DFT results

* amorphous HfO2 surface with 6.7 nm⁻² OH, modified by OH→Br replacement at 1.7 nm⁻², recoil ejection of HfBr from the surface, 16.45 eV center-of-mass recoil of HfBr along the outward normal, with its Hf atom 2.58 Å below the highest atom and 5 Hf-O bonds to the substrate, cell area 1.19 nm², T = 0 K, one trajectory: r2SCAN molecular dynamics (remark: may be off, as the trajectory didn't conserve energy well; a learned potential made the glass) gain in potential energy (at 14.8 fs) 1.45 eV, gain in potential energy (at 31.3 fs) 4.03 eV, gain in potential energy (at 50.8 fs) 6.78 eV, gain in potential energy (at 73.3 fs) 8.28 eV, gain in potential energy (at 101.78 fs) 10.31 eV, gain in potential energy (at 133.28 fs) 11.54 eV
* clean Si(100)-p(2×2) asymmetric-dimer surface after addition of 10.2 Cl/nm², one impact of a neutral 25 eV Kr atom, straight down the normal, aimed 1.55 Å off the Cl atom sitting 0.7 Å below the top and 1.81 Å off the Cl atom sitting 1.9 Å below the top, slab at 0 K, depth measured downward from the host's highest atom, negative above: r2SCAN molecular dynamics (remark: one trajectory, not a mean) gain in potential energy (at 558.6 fs) 8.40 eV
* bare amorphous InGaZnO4, recoil ejection of Zn from the surface, kick along the outward normal to the Zn atom, which has 3 Zn-O bonds to the surface and lies 1.55 Å below the highest atom, 1.16 nm² cell at 0 K, one trajectory after a recoil of 11.84 eV: r2SCAN molecular dynamics (remark: a learned potential made the glass) gain in potential energy (at 83.82 fs) 8.04 eV, gain in potential energy (at 104.82 fs) 8.39 eV, gain in potential energy (at 128.82 fs) 8.92 eV
* β-phase Si3N4(0001), clean and reconstructed, one impact of a neutral 50 eV Ar atom, impact along the surface normal, aimed at 0.1 Å from the centre of the broadest gap between the top-lying atoms, b = 0.24 Å relative to N 1.7 Å below the top and b = 1.54 Å relative to Si 1.9 Å below the top, slab at 0 K, depths from the host's highest atom, sign negative above it: r2SCAN molecular dynamics (remark: one trajectory, not a mean) gain in potential energy (at 38.7 fs) 21.69 eV, gain in potential energy (at 83.9 fs) 30.05 eV, gain in potential energy (at 150.9 fs) 20.37 eV, gain in potential energy (at 201.3 fs) 19.02 eV, gain in potential energy (at 229.1 fs) 17.78 eV, gain in potential energy (at 271.2 fs) 17.25 eV
* initially clean Ru(0001) surface with Cl at a coverage of 4.0 × 10¹⁴ cm⁻², recoil ejection of RuCl from the surface, kick along the outward normal to the group fragment of 1 Ru and 1 Cl as a whole with ligands that it shared with its neighbours, which has 9 Ru-Ru and 2 Cl-Ru bonds to the surface and whose Ru lies 1.95 Å below the highest atom, 0.76 nm² cell at 0 K, one trajectory after a recoil of 9.425 eV: r2SCAN molecular dynamics gain in potential energy (at 154.68 fs) 7.74 eV, gain in potential energy (at 199.32 fs) 8.12 eV, gain in potential energy (at 257.37 fs) 8.30 eV
* monolayer of MoS2, then modified (S replaced by 2 O: 2.9 per nm²), recoil ejection of S from the surface, outward normal impulse on the sulfur atom, bound to the surface via 4 molybdenum neighbors and recessed 2.17 Å from the highest atom, recoil energy 7.75 eV, one trajectory in a 1.40 nm² cell at 0 K: r2SCAN molecular dynamics gain in potential energy (at 8.1 fs) 1.31 eV, gain in potential energy (at 17.57 fs) 3.54 eV, gain in potential energy (at 27.66 fs) 4.93 eV, gain in potential energy (at 43.21 fs) 5.73 eV, gain in potential energy (at 61.12 fs) 6.32 eV, gain in potential energy (at 82.12 fs) 6.51 eV
* initially bare Cu(111), then modified (added H: 1.5 per nm²), recoil ejection of CuH from the surface, kick along the outward normal to the group CuH as a whole with ligands that it shared with its neighbours, which has 9 Cu-Cu and 2 H-Cu bonds to the surface and whose Cu lies 0.96 Å below the highest atom, 0.66 nm² cell at 0 K, one trajectory after a recoil of 4.856 eV: r2SCAN molecular dynamics gain in potential energy (at 145.28 fs) 4.23 eV, gain in potential energy (at 192.39 fs) 4.35 eV
* Mo(110) covered by a half-monolayer O adlayer in threefold hollows, (2×1) periodicity, one impact of a neutral 25 eV Xe atom, incident along the normal, on a line that passes 0.97 Å from Mo 0.1 Å below the top and 1.70 Å from Mo at the top, slab at 0 K, depths below the host's highest atom, negative above it: r2SCAN molecular dynamics (remark: one trajectory, not a mean) gain in potential energy (at 61.2 fs) 10.92 eV, gain in potential energy (at 103.1 fs) 14.38 eV, gain in potential energy (at 187.1 fs) 15.33 eV, gain in potential energy (at 268.1 fs) 6.85 eV, gain in potential energy (at 340.1 fs) 8.23 eV, gain in potential energy (at 412.1 fs) 8.48 eV